We ran r2SCAN on MgHfTaN3 (magnesium hafnium tantalum nitride) (P-6m2) and found that its incompressibility is 233 GPa. We ran r²SCAN+U on MgO6TeTi (P312) and found that its incompressibility is 210 GPa. We ran r2SCAN on Rh3PbGe2 (rhodium lead germanide) (P6/mmm) and found that its incompressibility is 159 GPa. When Ba7Ir6O19 (barium iridium oxide) (C2/m) is calculated with r2SCAN, the incompressibility is 113 GPa. We ran r2SCAN on Os7Ga12Al12 (Pm-3) and found that its incompressibility is 152 GPa. We ran r2SCAN on AgPdAl2O4 (R-3m) and found that its incompressibility is 189 GPa. When SrTiPd2Sb2 (strontium titanium palladium antimonide) (I-42d) is calculated with r2SCAN, the incompressibility is 84 GPa. We ran r2SCAN on CdBi2O (cadmium bismuth oxide) (P2/m) and found that its incompressibility is 51 GPa. We ran r²SCAN+rVV10 on alpha-BeCl2 (Ibam) and found that its incompressibility is 14 GPa. When Ba4HgSi (P21/m) is calculated with r2SCAN, the incompressibility is 20 GPa. We ran r2SCAN on AgTe3 (I4/mmm) and found that its incompressibility is 50 GPa. We ran r²SCAN+rVV10 on InO6Sb3 (P2_1/c) and found that its incompressibility is 45 GPa. We ran PBEsol on Zr2B2N (R-3m) and found that its incompressibility is 256 GPa. When GaCr2Te4 (gallium chromium telluride) (Fd-3m) is calculated with r2SCAN, the incompressibility is 52 GPa. When InZrSe3 (R-3) is calculated with r2SCAN, the incompressibility is 24 GPa. When intermetallic Ho3Zr2Al4 (P6_3/mcm) is calculated with r2SCAN, the incompressibility is 76 GPa.